DFT results

formula & case & method & remark & isotropic ⁶⁷Zn hyperfine coupling [MHz] & principal ⁶⁷Zn hyperfine value (smallest in size) [MHz] & principal ⁶⁷Zn hyperfine value (middle in size) [MHz] & principal ⁶⁷Zn hyperfine value (largest in size) [MHz] \\
\hline
amorphous InGaZnO4 of low density (5.53 g/cm³) & Zn atom (neighbours O at 1.96, 1.98, 2.01 and 2.02 Å; H at 1.73 Å; nearest metal Zn at 2.81 Å; 1.73 Å from the defect) at interstitial H (charge 0; as H on metal; nearest metals Zn at 1.7 Å, Zn at 1.8 Å, Ga at 2.6 Å, Ga at 3.3 Å and Zn at 3.3 Å) & HSE06 on r2SCAN geometries & a learned potential made the glass; the isotropic part lacks core polarization; this form is never the stable one in HSE06 & -70.3 & -52.2 & -71.3 & -87.3 \\